Computed values

With hybrid DFT (HSE06), we obtain for N_O defect near the interface between amorphous HfO₂ and the amorphous InGa₃Zn₂O₈ beneath it (1.5 Å deep in the a-InGa₃Zn₂O₈ layer measured from interface 1, bonded to 2 Ga and 1 Hf) (remark: one site in one model; a metastable level; the glass itself may hold the carrier; a nearby site is lower; a lower state of another sort isn't counted; includes a wider rearrangement of the stack; not converged with the cell's size; an unsure charge correction; this method missed its lab check) a Fermi level above the amorphous InGa₃Zn₂O₈ VBM at which charge states +3 and +2 have equal formation energy of 2.78 eV, a trap depth below the conduction band of amorphous InGa₃Zn₂O₈, +3/+2 transition of 0.08 eV, a Fermi level above the amorphous HfO₂ VBM at which charge states +3 and +2 have equal formation energy of 2.26 eV and a trap depth below the conduction band of amorphous HfO₂, +3/+2 transition of 3.29 eV.